Calculated properties

bulk solid ScF3 (Pm-3m), etch reaction ScF3(s) + CH3OH(g) → ScF2(OCH3)(g) + HF(g)
functional: HSE06-D3(BJ)//r²SCAN+rVV10
remark: only r2SCAN+rVV10 has a lab check's verdict
overall reaction energy per atom removed: 4.16 eV

4H-SiC, substitutional fluorine impurity at the carbon site (F_C), C(k) site, total magnetization 0 μ_B (q = +1) and 1 μ_B (q = 0)
functional: r²SCAN + one-dimensional multiphonon theory with HSE06 coupling
remark: from an extrapolated curve; near or past the s-wave limit, so it only shows fast capture; such values missed their lab check badly, and real capture can be far faster
direct multiphonon capture cross-section at 300 K (electron capture at charge +1): 7.2e-14 cm²

amorphous InGaO_x (In/Ga = 1/2), Ga atom (neighbours O at 1.80, 1.83, 1.87 and 1.92 Å; nearest metal Ga at 2.93 Å; 1.91 Å from the defect) at an O vacancy (charge +2; the missing O was bonded to 1 In and 2 Ga; nearest metals Ga at 1.7 Å, Ga at 1.9 Å, In at 2.2 Å, In at 3.2 Å and Ga at 3.5 Å)
functional: DFT (r2SCAN)
remark: not checked against measurements; a learned potential made the glass; without the cell's charged background, about 0.2 eV higher per unit of positive charge; with the core hole its sign may differ
initial-state Ga 1s binding-energy shift (relative to its element's mean in the defect-free film): 0.34 eV
initial-state Ga 1s binding-energy shift (relative to the same atom without the defect): 0.23 eV

bare W(110), bis(cyclopentadienyl)dimethylhafnium adsorbed on a full inhibitor layer of acetic acid (bound by AcOH → C2H3O2* + ½ H2; 7.4 per nm²), 1.48 nm² cell
functional: r²SCAN+rVV10
shortest distance from the molecule's H to an inhibitor's H: 2.07 Å
height of the precursor's Hf above the undisturbed layer's top heavy atom: 4.2 Å
net Bader charge of the adsorbed molecule: 0.00 e

gas-phase reaction e + SiF2(OH) → SiF(OH) + F⁺ + 2e
functional: CCSD(T)//ωB97X-D3(BJ)
remark: not checked against measurements
thermochemical threshold energy at 0 K: 21.84 eV

Si, copper substitutional (Cu_Si), charge 0, spin 1/2, about Cs symmetry, nucleus: Si with 3 Si at 2.34 to 2.37 Å and 1 Cu at 2.37 Å, with the most spin, mean of 2 alike
functional: r²SCAN on HSE06 geometries
remark: not the lowest state that a search found; not HSE06's ground state; may be spin-contaminated; sensitive to the k-mesh; rough, as it's sensitive to the k-mesh; the isotropic part lacks core polarization
isotropic ²⁹Si hyperfine coupling a: -98.5 MHz
axial ²⁹Si hyperfine coupling b (A∥ = a + 2b): -22.2 MHz

low quartz (SiO2), silver interstitial (Ag_i), charge +2, spin 1/2, about C2 symmetry, nucleus: Si with 4 O at 1.59 to 1.66 Å, 3.36 Å from the atom with the most spin, mean of 2 alike
functional: hybrid DFT (HSE06)
remark: the isotropic part lacks core polarization
principal ²⁹Si hyperfine value (smallest in size): 1.89 MHz
principal ²⁹Si hyperfine value (middle in size): 2.57 MHz
principal ²⁹Si hyperfine value (largest in size): 2.82 MHz

CFCO* → CF* + CO* on Rh(211)
functional: harmonic transition-state theory on r²SCAN+rVV10//rev-vdW-DF2
remark: the same calculation in rev-vdW-DF2 missed its lab check on barriers; the slab's lower magnetic state isn't used
log10 of the forward rate constant in s⁻¹ (200 °C): 5.8
log10 of the forward rate constant in s⁻¹ (300 °C): 7.2
log10 of the forward rate constant in s⁻¹ (400 °C): 8.2
log10 of the backward rate constant in s⁻¹ (300 °C, per site at unit coverages): -2.5

bare (01-12) facet of Cr2O3, reaction Cr* + AlCl3(g) → [1 Al in Cr's place]* + CrCl3(g) at a top Cr atom (originally bonded to 5 O), 1.32 nm² surface cell
functional: r²SCAN+rVV10
remark: not checked against measurements
reaction energy of the conversion: 0.38 eV

third transition state in the aqueous cleavage of the Si-Si bond of Si(SiH3)2(OH)-SiH3 (a cluster model of silicon) by F⁻, 1 further explicit water, etchant at 1 mol/L, associative path; at this point: H transfer
functional: B3LYP-D4/C-PCM
Si-Si distance (bond to the leaving group): 4.009 Å
magnitude of the imaginary frequency: 724 cm-1

In–N bond cleavage in In(OH)2(H2O)-NH2 (a cluster model of InN) by HF in aqueous solution, 1 M etchant, 3 more waters treated explicitly, bond from the metal to the incoming group forms first
functional: LC-ωPBE-D3(BJ)/SMD//B3LYP-D4
remark: this method missed its lab check; the metal has fewer neighbors than in many solids, so may react far more easily than its film; the metal may hold too few waters; ωB97M-V's barriers on metals are below measured ones
Gibbs energy barrier at 25 °C (largest rise from the reactants or any minimum reached first): 50.8 kJ/mol
log10 of the Eyring rate per bond in s⁻¹ (25 °C, 1 mol/L of etchant): 3.9

gaseous MeOCH2CH2OMe, name: 1,2-dimethoxyethane
functional: ωB97M-V//ωB97X-D3(BJ)
vertical ionization energy: 9.87 eV
adiabatic ionization energy: 8.88 eV